AlPSiS [P3m1] (in the AlAsSiS lattice) was studied in HSE06+D3(BJ), where its calculated bandgap equals 1.84 eV.
AuCu [I41/amd] was studied in WC, where its calculated bandgap equals 0.00 eV.
La2Rh2Ag [P2/m] was studied in HISS, where its calculated bandgap equals 0.00 eV.
Within M06-SX, CSe2 [C2/c] is found to have a calculated bandgap of 2.88 eV.
antiperovskite Co3CuN was studied in HSE06, where its calculated bandgap equals 0.00 eV.
SrMg2Sb2 [I4/mmm] was studied in PBEsol (remark: doubtful: the gap is so narrow that the bands may be crossed or inverted), where its calculated bandgap equals 0.09 eV.
Within HSE06, NaPSe2 [R-3m] (in the NaAsSe2 lattice) is found to have a calculated bandgap of 0.75 eV.
CuAu-ordered Ga0.5Al0.5N [P-4m2] (+2.25% [100]/[001] shear strain) was studied in HSE06, where its calculated bandgap equals 4.14 eV.